First-principles data

Ba₂SbNbO₆ (#123) / SCAN (remark: doubtful) / N(E) within ~0.2 eV of EF: 0.156 states/eV per atom